Relaxed structures from a DFT study of these cases:
- a Si vacancy with added H near the interface of SiO2 on the polar faces of 4H-SiC
- a Si vacancy near the interface of SiO2 on the polar faces of 4H-SiC

They can include metastable forms and reference structures, such as a clean host or a free molecule. Learned potentials proposed many of the starting structures, and made any amorphous part.

A periodic cell (C91H9O63Si119, charge +1), relaxed in r2SCAN:
282
Lattice="11.0972 0 0 -0.4268 11.089 0 -0.8096 0.6209 25.9901" pbc="T T T"
C 4.062 4.634 0.495
C 4.931 1.633 0.636
C 3.174 7.623 0.623
C 7.96 1.039 0.724
C 1.885 2.38 0.746
C 0.971 5.299 0.715
C 6.159 6.861 0.691
C 8.277 9.024 0.693
C 2.317 10.557 0.744
C 10.85 0.11 0.751
C 10.012 3.049 0.773
C 7.032 3.887 0.767
C 9.183 6.064 0.804
C 0.183 8.287 0.791
C 5.303 9.813 0.772
Si 3.625 2.897 1.218
Si 2.754 5.851 1.155
Si 6.594 2.172 1.334
Si 5.738 5.128 1.28
Si 7.854 7.319 1.339
Si 4.879 8.083 1.321
Si 1.896 8.816 1.328
Si 7.033 10.319 1.254
Si 4.032 11.041 1.346
Si 1.458 0.659 1.362
Si 0.604 3.576 1.368
Si 8.737 4.314 1.376
Si -0.226 6.583 1.421
Si 9.983 9.497 1.363
Si 9.632 1.363 1.48
C 2.747 5.84 3.116
C 1.465 0.666 3.248
C 6.591 2.148 3.225
C 3.616 2.896 3.151
C 5.726 5.108 3.185
C 7.874 7.316 3.225
C 4.876 8.069 3.208
C 1.902 8.803 3.221
C 9.997 9.519 3.248
C 7.031 10.309 3.18
C 4.031 11.034 3.229
C 9.599 1.385 3.319
C 0.615 3.606 3.252
C 8.733 4.353 3.253
C -0.224 6.569 3.278
Si 6.167 0.426 3.844
Si 3.18 1.176 3.84
Si 5.306 3.383 3.827
Si 2.336 4.122 3.806
Si 7.435 5.591 3.84
Si 4.445 6.338 3.808
Si 1.494 7.069 3.836
Si 6.589 8.569 3.821
Si 3.603 9.304 3.848
Si 0.207 1.893 3.905
Si 8.295 2.629 3.875
Si 10.442 4.841 3.877
Si 9.579 7.802 3.873
Si 0.615 10.024 3.864
Si 8.723 10.748 3.882
C 6.164 0.414 5.743
C 3.176 1.171 5.749
C 5.306 3.377 5.734
C 2.336 4.122 5.726
C 7.437 5.592 5.738
C 4.448 6.339 5.717
C 1.488 7.071 5.738
C 6.585 8.562 5.726
C 3.601 9.302 5.748
C 0.195 1.895 5.787
C 8.291 2.628 5.763
C 10.437 4.847 5.763
C 9.58 7.805 5.762
C 0.615 10.028 5.765
C 8.719 10.753 5.77
Si 5.723 5.107 6.345
Si 7.86 7.325 6.346
Si 1.475 0.667 6.391
Si 9.574 1.393 6.374
Si 6.579 2.134 6.362
Si 3.606 2.89 6.373
Si 0.633 3.626 6.371
Si 8.722 4.358 6.359
Si 2.756 5.84 6.365
Si -0.221 6.576 6.358
Si 4.878 8.064 6.351
Si 1.9 8.797 6.373
Si 10.005 9.53 6.386
Si 7.01 10.275 6.377
Si 4.029 11.025 6.372
C 8.723 4.354 8.248
C 5.719 5.108 8.236
C -0.218 6.581 8.245
C 7.856 7.33 8.231
C 1.469 0.67 8.29
C 9.571 1.39 8.257
C 6.572 2.126 8.255
C 3.604 2.885 8.28
C 0.635 3.626 8.26
C 2.751 5.838 8.27
C 4.878 8.062 8.252
C 1.896 8.799 8.27
C 10.004 9.534 8.279
C 7.007 10.278 8.277
C 4.023 11.023 8.274
Si 10.03 3.105 8.849
Si 6.984 3.856 8.829
Si 9.156 6.112 8.811
Si 7.866 0.916 8.898
Si 4.872 1.651 8.928
Si 1.902 2.399 8.919
Si 4.025 4.607 8.907
Si 1.047 5.344 8.905
Si 6.155 6.828 8.868
Si 3.175 7.564 8.892
Si 0.19 8.301 8.896
Si 8.289 9.045 8.889
Si 5.296 9.787 8.896
Si 2.322 10.523 8.906
Si -0.672 11.263 8.905
C 10.042 3.089 10.728
C 6.976 3.848 10.69
C 9.162 6.11 10.672
C 7.869 0.929 10.82
C 1.898 2.408 10.833
C 4.03 4.61 10.824
C 1.047 5.34 10.824
C 6.153 6.827 10.772
C 3.168 7.566 10.797
C 0.181 8.294 10.797
C 8.285 9.041 10.798
C 5.29 9.791 10.799
C 2.315 10.526 10.802
C -0.68 11.268 10.807
C 4.869 1.653 10.866
Si 8.716 4.356 11.101
Si 1.461 0.674 11.414
Si 5.761 5.092 11.384
Si -0.258 6.558 11.401
Si 7.858 7.303 11.361
Si 4.891 8.07 11.422
Si 1.889 8.802 11.417
Si 10.001 9.538 11.406
Si 6.992 10.263 11.412
Si 9.576 1.413 11.465
Si 6.591 2.16 11.451
Si 3.591 2.903 11.5
Si 0.6 3.619 11.465
Si 2.761 5.848 11.454
Si 4.008 11.002 11.471
C 8.766 4.3 12.833
C 8.084 7.061 13.203
C 7.017 10.46 13.25
C 1.462 0.677 13.275
C 5.818 5.071 13.27
C -0.279 6.516 13.31
C 4.752 8.038 13.28
C 1.863 8.803 13.299
C 10.005 9.547 13.288
C 6.606 2.179 13.391
C 0.568 3.618 13.426
C 2.793 5.867 13.363
C 3.992 10.996 13.402
C 9.575 1.426 13.455
C 3.573 2.926 13.472
Si 8.348 2.843 13.908
Si 10.205 4.778 13.873
Si 7.615 5.381 13.852
Si 4.594 6.316 13.937
Si 1.437 7.081 13.916
Si 9.618 7.821 13.901
Si 0.61 10.054 13.907
Si 6.116 0.431 13.988
Si 3.141 1.157 13.975
Si 0.221 1.867 14.016
Si 5.328 3.413 13.981
Si 3.551 9.246 14.041
Si 8.711 10.733 13.976
Si 2.248 4.202 14.062
C 8.712 4.371 15.161
H 1.269 7.156 15.361
O 9.579 7.922 15.521
O 6.051 0.407 15.601
O 2.951 1.028 15.606
O 5.519 3.643 15.603
O 4.826 6.191 15.559
O 0.663 10.216 15.552
O 8.666 10.453 15.594
O 0.429 1.66 15.673
O 1.994 4.505 15.672
O 3.37 8.957 15.659
O 7.109 8.299 15.97
H 6.312 8.832 16.009
H 8.675 4.421 16.246
Si 1.53 0.547 16.252
Si 8.566 8.962 16.261
Si 5.205 4.937 16.537
H 10.423 1.793 17.127
Si 2.412 5.152 17.114
O 2.482 6.77 17.099
Si 3.123 8.263 17.132
Si 6.236 0.759 17.163
O 7.461 1.798 17.304
O 3.893 4.584 17.408
O 6.297 5.293 17.661
O 4.897 1.452 17.761
O 4.603 8.206 17.781
O 8.978 8.988 17.804
O 1.228 11.504 17.847
O 6.123 10.408 17.856
O 10.016 1.524 17.962
O 2.135 9.125 18.076
O 1.514 4.599 18.335
Si 8.611 2.16 18.394
O 8.736 3.781 18.515
O 8.989 6.485 18.71
Si 5.634 9.081 18.667
Si 8.481 8.002 18.991
Si 1.498 10.327 18.966
O 6.865 8.118 19.054
Si 4.57 2.224 19.16
O 3.009 2.616 19.275
Si 5.908 5.048 19.262
O 5.509 3.492 19.406
Si 8.727 5.081 19.492
Si 1.896 3.714 19.661
H 4.856 5.947 19.726
O 0.093 10.005 19.678
O 8.153 1.452 19.776
O 4.885 9.572 19.989
O 7.252 5.241 20.14
O 0.544 2.999 20.194
O 2.531 10.677 20.182
O 4.986 1.176 20.307
O 9.103 8.548 20.363
O 9.823 4.867 20.648
Si 4.08 10.776 20.689
O 2.447 4.667 20.878
Si -0.971 9.695 20.859
Si 8.677 1.167 21.278
Si -0.498 3.6 21.298
O 9.264 10.99 21.304
O 9.535 2.475 21.718
O 1.054 6.71 21.753
O -0.184 9.061 22.124
O 7.363 0.932 22.214
Si 1.659 5.261 22.175
O 4.536 10.668 22.235
O 0.428 4.219 22.497
Si 0.206 7.644 22.771
Si 5.637 11.53 23.077
O 9.969 6.806 23.198
O 2.542 5.527 23.504
O 5.23 1.58 23.828
O 8.832 4.463 24.088
O 1.15 7.893 24.068
O 4.103 3.702 24.214
O 9.763 2.033 24.306
O 5.09 5.988 24.307
O 3.943 8.182 24.264
O 6.682 8.248 24.269
O 2.383 10.108 24.322
O 8.715 10.372 24.323
O 6.169 10.66 24.316
O 0.001 11.244 24.321
O 2.628 1.578 24.354
Si 9.589 5.88 24.461
Si 3.685 5.18 24.6
Si 4.076 2.206 24.741
Si 5.328 7.513 24.811
Si 2.448 8.557 24.764
Si 7.323 9.668 24.829
Si 1.501 11.316 24.89
Si 9.633 11.627 24.875
Si 8.797 3.125 25.033
O 7.445 2.143 25.317
O -0.096 5.657 25.278
O 8.548 6.766 25.346
H 0.993 3.012 25.64
H 6.254 4.496 25.662
H -0.647 8.861 25.686
H 4.459 10.443 25.669

A periodic cell (C91H9O63Si119, charge +1), relaxed in r2SCAN:
282
Lattice="11.0972 0 0 -0.4268 11.089 0 -0.8096 0.6209 25.9901" pbc="T T T"
C 4.058 4.645 0.507
C 3.159 7.633 0.609
C 7.957 1.049 0.74
C 4.928 1.646 0.653
C 0.968 5.311 0.727
C 6.153 6.874 0.696
C 8.273 9.036 0.705
C 10.848 0.121 0.764
C 1.883 2.393 0.761
C 10.01 3.06 0.787
C 7.031 3.9 0.778
C 9.18 6.076 0.814
C 0.179 8.299 0.802
C 5.298 9.827 0.784
C 2.314 10.571 0.757
Si 3.624 2.91 1.234
Si 2.75 5.864 1.165
Si 6.593 2.186 1.349
Si 5.736 5.141 1.291
Si 7.849 7.331 1.35
Si 4.869 8.095 1.321
Si 1.892 8.828 1.335
Si 7.029 10.33 1.269
Si 1.457 0.672 1.376
Si 0.602 3.589 1.381
Si 8.735 4.327 1.39
Si -0.229 6.596 1.434
Si 9.979 9.509 1.376
Si 4.03 11.054 1.361
Si 9.63 1.374 1.496
C 2.751 5.857 3.126
C 6.596 2.165 3.24
C 3.621 2.912 3.165
C 5.731 5.125 3.197
C 7.875 7.331 3.237
C 4.877 8.084 3.213
C 1.906 8.817 3.231
C 7.034 10.324 3.195
C 4.035 11.049 3.244
C 1.469 0.681 3.26
C 9.602 1.401 3.334
C 0.619 3.623 3.264
C 8.736 4.37 3.267
C -0.222 6.584 3.291
C 10 9.533 3.262
Si 5.311 3.402 3.842
Si 2.342 4.139 3.817
Si 4.45 6.354 3.819
Si 1.496 7.085 3.849
Si 6.592 8.584 3.834
Si 6.172 0.443 3.861
Si 3.185 1.193 3.854
Si 0.211 1.909 3.918
Si 8.3 2.648 3.893
Si 10.445 4.857 3.893
Si 7.439 5.608 3.857
Si 9.582 7.817 3.89
Si 3.608 9.319 3.86
Si 0.619 10.04 3.876
Si 8.727 10.764 3.898
C 2.347 4.139 5.735
C 4.46 6.358 5.731
C 6.596 8.581 5.743
C 6.176 0.435 5.76
C 3.188 1.19 5.761
C 0.206 1.913 5.795
C 8.303 2.653 5.781
C 5.319 3.4 5.75
C 10.447 4.865 5.778
C 7.448 5.613 5.757
C 1.495 7.087 5.753
C 9.588 7.823 5.779
C 3.613 9.319 5.761
C 0.624 10.046 5.777
C 8.729 10.772 5.785
Si 1.486 0.685 6.401
Si 9.586 1.414 6.388
Si 6.591 2.159 6.381
Si 3.619 2.909 6.385
Si 0.645 3.642 6.38
Si 8.735 4.382 6.387
Si 5.737 5.13 6.367
Si 2.769 5.857 6.374
Si -0.216 6.592 6.38
Si 7.871 7.344 6.372
Si 4.892 8.081 6.368
Si 1.912 8.815 6.381
Si 10.014 9.548 6.403
Si 7.022 10.295 6.398
Si 4.042 11.044 6.385
C 1.487 0.69 8.296
C 9.588 1.415 8.264
C 6.59 2.155 8.27
C 3.625 2.906 8.292
C 0.653 3.643 8.263
C 8.742 4.386 8.279
C 5.742 5.137 8.264
C 2.77 5.855 8.277
C -0.211 6.598 8.27
C 7.871 7.355 8.261
C 4.897 8.081 8.274
C 1.911 8.82 8.277
C 10.016 9.555 8.296
C 7.024 10.303 8.299
C 4.041 11.045 8.287
Si 7.886 0.95 8.915
Si 4.895 1.674 8.943
Si 1.922 2.42 8.926
Si 10.05 3.128 8.865
Si 7.006 3.883 8.86
Si 4.051 4.627 8.922
Si 1.065 5.358 8.905
Si 9.162 6.145 8.874
Si 6.182 6.856 8.91
Si 3.19 7.582 8.89
Si 0.206 8.32 8.903
Si 8.302 9.064 8.925
Si 5.312 9.81 8.911
Si 2.339 10.546 8.912
Si -0.656 11.288 8.913
C 10.066 3.117 10.734
C 7.003 3.88 10.721
C 7.89 0.967 10.821
C 1.929 2.427 10.837
C 4.067 4.631 10.837
C 1.075 5.347 10.812
C 9.154 6.165 10.756
C 6.182 6.863 10.837
C 3.167 7.58 10.797
C 0.202 8.312 10.797
C 8.297 9.078 10.835
C 5.308 9.813 10.818
C 2.337 10.546 10.807
C -0.655 11.295 10.809
C 4.897 1.674 10.884
Si 8.749 4.378 11.147
Si 1.484 0.697 11.416
Si 5.795 5.119 11.428
Si 2.785 5.852 11.446
Si -0.219 6.568 11.397
Si 4.887 8.091 11.409
Si 1.901 8.828 11.414
Si 10.027 9.565 11.406
Si 7.017 10.335 11.419
Si 9.599 1.44 11.469
Si 6.62 2.193 11.477
Si 3.621 2.924 11.511
Si 0.627 3.632 11.463
Si 7.868 7.372 11.524
Si 4.026 11.023 11.484
C 8.784 4.322 12.873
C 1.497 0.697 13.275
C 5.878 5.106 13.32
C 2.833 5.87 13.349
C -0.166 6.485 13.281
C 4.599 7.997 13.269
C 1.876 8.811 13.293
C 10.047 9.55 13.272
C 7.007 10.426 13.26
C 6.636 2.216 13.427
C 0.607 3.622 13.417
C 4.026 11.014 13.413
C 9.609 1.428 13.469
C 3.616 2.946 13.481
C 8.06 7.209 13.558
H 6.743 9.432 13.643
Si 8.399 2.853 13.927
Si 10.255 4.768 13.881
Si 7.713 5.382 13.908
Si 1.499 7.069 13.903
Si 9.807 7.772 13.858
Si 0.627 10.086 13.909
Si 8.709 10.744 13.935
Si 6.171 0.476 13.989
Si 3.176 1.18 13.976
Si 0.246 1.879 14.013
Si 5.373 3.443 14.012
Si 4.617 6.292 13.972
Si 2.28 4.197 14.067
Si 3.533 9.29 14.088
O 7.396 7.985 14.704
C 8.795 4.342 15.207
H 1.34 7.145 15.344
O 9.839 7.909 15.49
O 8.561 10.292 15.519
O 2.978 1.063 15.604
O 5.514 3.67 15.643
O 4.804 6.212 15.595
O 0.688 10.253 15.55
O 5.63 11.441 15.601
O 0.448 1.691 15.674
O 2.007 4.517 15.669
O 3.332 8.972 15.686
Si 8.459 8.693 15.843
Si 1.555 0.587 16.244
H 8.789 4.367 16.293
Si 5.186 4.958 16.578
Si 2.38 5.158 17.129
O 2.395 6.778 17.123
Si 6.208 0.659 17.174
H 10.411 1.768 17.16
Si 3.068 8.259 17.152
O 7.431 1.703 17.318
O 3.867 4.618 17.438
O 8.198 8.526 17.382
O 6.264 5.332 17.713
O 1.687 0.471 17.836
O 4.863 1.367 17.754
O 4.534 8.13 17.806
O 6.049 10.323 17.911
O 9.987 1.457 17.97
O 2.115 9.159 18.096
O 1.487 4.573 18.341
Si 8.573 2.082 18.4
O 8.687 3.701 18.532
O 8.872 6.376 18.717
Si 5.525 9.013 18.724
Si 8.229 7.854 18.848
Si 1.486 10.384 18.958
Si 4.552 2.17 19.134
O 3 2.593 19.255
O 5.507 3.431 19.336
Si 5.868 4.998 19.302
O 6.666 7.993 19.255
Si 8.67 4.984 19.524
O 0.051 10.101 19.606
Si 1.885 3.68 19.658
O 8.111 1.391 19.785
H 4.802 5.851 19.812
O 9.064 8.657 19.946
O 4.738 9.53 20.013
O 0.538 2.954 20.19
O 7.206 5.137 20.202
O 2.463 10.727 20.219
O 4.968 1.155 20.312
O 9.793 4.796 20.658
Si 10.05 9.673 20.703
Si 4.018 10.777 20.717
O 2.44 4.614 20.889
Si 8.641 1.113 21.282
Si -0.506 3.537 21.301
O 9.181 10.902 21.294
O 9.54 2.396 21.716
O 1.036 6.648 21.735
O -0.308 8.935 21.939
O 7.332 0.92 22.232
Si 1.646 5.211 22.182
O 4.497 10.672 22.258
O 0.417 4.164 22.5
Si 0.174 7.613 22.708
Si 5.608 11.524 23.094
O 9.954 6.78 23.191
O 2.515 5.506 23.517
O 5.214 1.578 23.851
O 1.129 7.96 23.98
O 8.825 4.466 24.105
O 4.112 3.712 24.23
O 9.765 2.043 24.322
O 5.073 6 24.311
O 3.927 8.189 24.26
O 6.675 8.253 24.279
O 2.389 10.135 24.334
O 8.702 10.387 24.335
O 6.148 10.657 24.332
O -0.005 11.24 24.332
O 2.611 1.602 24.373
Si 9.584 5.882 24.473
Si 3.673 5.186 24.609
Si 2.426 8.572 24.739
Si 4.067 2.218 24.759
Si 5.313 7.525 24.814
Si 7.313 9.676 24.841
Si 1.495 11.333 24.903
Si 9.629 11.635 24.887
Si 8.794 3.129 25.049
O 7.443 2.146 25.332
O -0.094 5.686 25.285
O 8.548 6.775 25.357
H 0.994 3.027 25.655
H 6.254 4.508 25.673
H -0.651 8.871 25.696
H 4.455 10.462 25.682

A periodic cell (C91H9O63Si119, charge +1), relaxed in r2SCAN:
282
Lattice="11.0972 0 0 -0.4268 11.089 0 -0.8096 0.6209 25.9901" pbc="T T T"
C 4.059 4.621 0.508
C 4.93 1.625 0.649
C 3.164 7.607 0.613
C 7.966 1.023 0.734
C 0.972 5.285 0.725
C 6.157 6.846 0.693
C 8.277 9.009 0.697
C 10.855 0.093 0.758
C 1.89 2.365 0.76
C 10.019 3.032 0.783
C 7.035 3.871 0.773
C 9.184 6.048 0.812
C 0.184 8.271 0.801
C 5.306 9.8 0.781
C 2.32 10.544 0.758
Si 3.627 2.884 1.236
Si 2.754 5.838 1.167
Si 6.599 2.157 1.342
Si 5.74 5.112 1.287
Si 7.853 7.304 1.345
Si 4.876 8.067 1.321
Si 1.897 8.801 1.336
Si 7.037 10.303 1.266
Si 1.462 0.643 1.376
Si 0.609 3.561 1.379
Si 8.741 4.297 1.384
Si -0.224 6.568 1.432
Si 9.984 9.481 1.37
Si 4.036 11.027 1.357
Si 9.638 1.345 1.491
C 2.758 5.823 3.126
C 6.603 2.128 3.235
C 3.628 2.877 3.167
C 5.736 5.089 3.194
C 7.881 7.298 3.232
C 4.883 8.051 3.212
C 1.912 8.785 3.23
C 7.041 10.29 3.192
C 4.043 11.016 3.241
C 1.476 0.648 3.261
C 9.61 1.366 3.33
C 0.627 3.588 3.262
C 8.743 4.333 3.262
C -0.215 6.551 3.288
C 10.006 9.501 3.257
Si 5.32 3.363 3.84
Si 2.349 4.104 3.817
Si 7.446 5.572 3.849
Si 4.458 6.319 3.817
Si 1.505 7.051 3.844
Si 6.598 8.55 3.831
Si 6.18 0.407 3.86
Si 3.193 1.156 3.855
Si 0.217 1.873 3.919
Si 8.306 2.608 3.887
Si 10.453 4.822 3.886
Si 9.588 7.783 3.883
Si 3.615 9.286 3.859
Si 0.625 10.005 3.875
Si 8.733 10.729 3.897
C 5.33 3.351 5.75
C 2.358 4.098 5.734
C 7.456 5.571 5.747
C 4.47 6.319 5.729
C 1.507 7.05 5.745
C 6.603 8.542 5.739
C 6.184 0.391 5.762
C 3.198 1.146 5.766
C 0.211 1.871 5.801
C 8.309 2.604 5.775
C 10.456 4.825 5.77
C 9.597 7.784 5.771
C 3.62 9.28 5.761
C 0.631 10.006 5.776
C 8.735 10.73 5.785
Si 1.495 0.644 6.403
Si 9.588 1.368 6.394
Si 6.603 2.108 6.388
Si 3.629 2.865 6.386
Si 0.654 3.604 6.377
Si 8.741 4.334 6.368
Si 5.746 5.083 6.357
Si 2.777 5.817 6.371
Si -0.202 6.554 6.363
Si 7.879 7.303 6.362
Si 4.899 8.044 6.366
Si 1.919 8.776 6.38
Si 10.021 9.507 6.401
Si 7.029 10.252 6.401
Si 4.053 11 6.394
C 8.749 4.327 8.25
C 5.747 5.079 8.247
C -0.193 6.559 8.243
C 7.881 7.306 8.246
C 1.499 0.645 8.299
C 9.588 1.36 8.28
C 6.607 2.091 8.287
C 3.636 2.857 8.293
C 0.664 3.603 8.26
C 2.777 5.812 8.275
C 4.905 8.042 8.273
C 1.92 8.778 8.277
C 10.024 9.51 8.294
C 7.034 10.249 8.306
C 4.059 10.993 8.305
Si 10.06 3.08 8.848
Si 7.015 3.826 8.848
Si 9.186 6.081 8.818
Si 1.931 2.377 8.925
Si 4.054 4.58 8.915
Si 1.07 5.323 8.903
Si 6.181 6.798 8.879
Si 3.197 7.54 8.888
Si 0.213 8.276 8.899
Si 8.312 9.019 8.924
Si 5.338 9.76 8.94
Si 2.353 10.501 8.92
Si -0.642 11.241 8.915
Si 7.892 0.872 8.959
Si 4.905 1.626 8.955
C 10.082 3.068 10.708
C 7.012 3.812 10.708
C 9.194 6.078 10.665
C 1.936 2.39 10.837
C 4.06 4.586 10.831
C 1.07 5.323 10.821
C 6.179 6.793 10.779
C 3.175 7.537 10.794
C 0.21 8.274 10.796
C 8.319 9 10.837
C 2.359 10.504 10.816
C -0.638 11.251 10.809
C 7.901 0.855 10.92
C 4.908 1.625 10.896
C 5.343 9.754 10.876
Si 8.764 4.321 11.107
Si 1.502 0.658 11.417
Si 5.792 5.06 11.396
Si 2.781 5.817 11.445
Si -0.237 6.541 11.405
Si 7.908 7.238 11.369
Si 4.9 8.02 11.404
Si 1.909 8.787 11.415
Si 10.04 9.525 11.411
Si 9.628 1.409 11.461
Si 6.632 2.13 11.494
Si 3.627 2.881 11.513
Si 0.633 3.604 11.454
Si 4.051 10.976 11.508
Si 7.053 10.18 11.582
C 8.792 4.286 12.831
C 7.977 7.119 13.218
C 1.518 0.676 13.276
C 5.855 5.053 13.286
C -0.266 6.531 13.321
C 4.605 7.943 13.264
C 1.881 8.787 13.292
C 10.047 9.557 13.282
C 9.673 1.499 13.412
C 6.655 2.171 13.431
C 0.618 3.641 13.408
C 2.803 5.863 13.353
C 4.062 10.973 13.436
C 3.619 2.916 13.486
H 7.184 7.751 13.63
C 7.123 10.34 13.634
Si 7.69 5.369 13.801
Si 9.578 7.806 13.841
Si 8.409 2.858 13.907
Si 10.233 4.779 13.866
Si 1.437 7.068 13.913
Si 0.643 10.058 13.91
Si 3.197 1.146 13.988
Si 0.295 1.901 13.999
Si 5.379 3.402 14.006
Si 4.606 6.245 13.96
Si 8.874 10.891 13.968
Si 6.182 0.465 14.083
Si 2.286 4.187 14.07
Si 3.543 9.249 14.081
O 7.051 9.267 14.748
C 8.768 4.376 15.162
H 1.288 7.15 15.359
O 9.334 7.983 15.449
O 2.991 1.038 15.614
O 5.524 3.649 15.634
O 4.835 6.188 15.58
O 0.716 10.229 15.552
O 8.955 10.683 15.606
O 5.96 0.502 15.676
O 0.474 1.694 15.656
O 2.007 4.516 15.67
O 3.32 8.957 15.676
Si 8.342 9.201 15.89
Si 1.558 0.575 16.241
H 8.745 4.425 16.248
Si 5.191 4.931 16.571
H 10.384 1.818 17.127
Si 2.386 5.164 17.125
O 2.42 6.784 17.116
Si 6.156 0.813 17.236
Si 3.057 8.28 17.151
O 7.421 1.812 17.345
O 3.866 4.601 17.43
O 8.198 8.925 17.445
O 6.255 5.316 17.712
O 1.669 0.479 17.836
O 4.841 1.57 17.803
O 4.527 8.202 17.796
O 9.991 1.598 17.981
O 5.954 10.468 17.968
O 2.097 9.17 18.101
O 1.478 4.612 18.338
Si 8.575 2.218 18.406
O 8.678 3.844 18.513
O 8.849 6.561 18.641
Si 5.483 9.106 18.726
Si 8.22 8.051 18.818
Si 1.476 10.402 18.966
Si 4.519 2.284 19.223
O 6.65 8.092 19.196
O 2.952 2.643 19.337
Si 5.852 5.104 19.319
O 5.439 3.558 19.506
Si 8.665 5.161 19.467
O 0.048 10.115 19.628
Si 1.842 3.75 19.683
O 8.119 1.522 19.793
H 4.799 6.01 19.763
O 8.998 8.784 20.007
O 4.703 9.559 20.042
O 0.479 3.056 20.208
O 7.212 5.298 20.171
O 2.45 10.77 20.222
O 4.954 1.203 20.334
O 9.79 4.962 20.605
Si 10.032 9.77 20.742
Si 4.001 10.824 20.734
O 2.404 4.704 20.894
Si 8.639 1.237 21.292
Si -0.563 3.687 21.293
O 9.231 11.061 21.304
O 9.467 2.568 21.731
O 1.034 6.755 21.745
O -0.366 9.009 21.99
O 7.334 0.974 22.231
Si 1.623 5.308 22.189
O 4.491 10.718 22.271
O 0.365 4.294 22.498
Si 0.139 7.677 22.73
Si 5.62 11.555 23.099
O 9.942 6.801 23.201
O 2.504 5.565 23.525
O 5.239 1.605 23.876
O 1.09 7.995 24.013
O 8.841 4.449 24.104
O 4.036 3.699 24.206
O 9.781 2.016 24.308
O 5.075 5.969 24.313
O 3.918 8.15 24.258
O 6.665 8.239 24.273
O 2.419 10.119 24.344
O 8.708 10.359 24.329
O 6.163 10.653 24.312
O 0.004 11.203 24.332
O 2.613 1.572 24.368
Si 9.59 5.873 24.469
Si 3.656 5.182 24.606
Si 2.425 8.555 24.747
Si 4.055 2.212 24.758
Si 5.312 7.497 24.811
Si 7.313 9.659 24.831
Si 1.503 11.304 24.904
Si 9.638 11.606 24.88
Si 8.813 3.105 25.041
O 7.467 2.115 25.328
O -0.089 5.672 25.282
O 8.544 6.752 25.356
H 1.002 2.997 25.654
H 6.258 4.48 25.668
H -0.643 8.843 25.696
H 4.464 10.434 25.678
